Simulation summary

Compound; Symmetry; Case; Method; Result
tetrataenite (FeNi); -; -; PBE; μ_0M (PBE) 1.71 T
Zr3RhIr2Sn3; P-62c; -; r2SCAN; calculated bandgap energy 0.0 eV
BaCdOS; No. 63; -; r2SCAN; magnetization M 0.0 μB/atom
Gd2O2(CO3); Cmcm; -; r2SCAN; magnetization M 0.0 μB/atom
BiPdO2Cl; P4mm; -; r2SCAN+rVV10; formation energy from the elements -0.9 eV per atom
tetragonal EuO₄V; No. 141; -; r2SCAN; "D_calc 5.31 g/cm³; decomposition energy (negative if stable) -154 meV atom⁻¹; cohesive energy per atom 6.02 eV per atom"
LuO₆SbSr₂; No. 148; -; HSE06; calculated bandgap energy 5.6 eV
BiBr₆Tl₃; No. 14; -; PBE; calculated bandgap energy 2.5 eV
Ni₃O₈Sr₂; No. 166; -; r2SCAN+rVV10; magnetization M 0.0 μB/atom
As₂In₄Se₃; No. 44; -; HSE06; calculated direct band gap 0.93 eV
AgAsCd; No. 216; -; r2SCAN; formation energy from the elements 0.0 eV per atom
ZrNbGa; I4/mmm; no spin; r2SCAN; calculated bandgap energy 0.0 eV